Computed values

1. Na$_2$Lu$_2$B$_2$TeO$_{10}$ in P2$_1$/c: DFT-HSE06 calculated band gap 5.03 eV
2. RbNaCuBr4 in P-1: r2SCAN+rVV10 nearest neighbours (Cu–Br) 2.35 Å, nearest neighbours (Na–Br) 2.88 Å, nearest neighbours (Rb–Br) 3.31 Å
3. Mn2NiIr in I-4m2: DFT-r2SCAN net magnetic moment 0.00 μB/atom
4. ScVGe in P4/nmm: DFT-r2SCAN interband ε2 (0.5 eV) 21, interband ε2 (0.75 eV) 19, interband ε2 (1 eV) 21, interband ε2 (1.25 eV) 28, interband ε2 (1.5 eV) 27, interband ε2 (2 eV) 21
5. Cs3SiF7 in P4/mbm: DFT-r2SCAN mean Bader basin volume (Cs) 34.2 Å³, mean Bader basin volume (Si) 2.3 Å³, mean Bader basin volume (F) 15.1 Å³
6. C$_{37}$H$_{28}$O$_4$ in I-4: r2SCAN+rVV10 formation energy 0.04 eV/atom
7. V$_3$Cr$_3$Si$_2$ in R32: DFT-r2SCAN bulk modulus 239 GPa
8. Ag$_3$BiCl$_7$ in Cm: r2SCAN+rVV10 shifted to the HSE06 gap refractive index at long wavelengths 2.60, electronic permittivity 6.78, refractive index at 589 nm 1.90, birefringence at long wavelengths 0.731, birefringence at 589 nm 0.280, onset of direct absorption at 1 per μm 0.89 eV
9. francisite (BiCu$_3$O$_2$(SeO$_3$)$_2$Cl): r2SCAN+U+rVV10 net magnetic moment 0.20 μB/atom
10. C$_{12}$H$_{22}$O$_4$Pb in P-1: r2SCAN+rVV10 shifted to the HSE06 gap refractive index at 589 nm (at 43° from a) 1.66, refractive index at 589 nm (at 46° from c) 1.66, refractive index at 589 nm (at 44° from c) 1.69
11. CaAu$_4$Sb in F-43m: DFT-r2SCAN mean Bader basin volume (Ca) 13.5 Å³, mean Bader basin volume (Au) 21.2 Å³, mean Bader basin volume (Sb) 27.1 Å³
12. Er$_2$NiAs$_2$ in P6$_3$/mmc: DFT-r2SCAN band centre from the Fermi level (filled shells, As 4p) -3.34 eV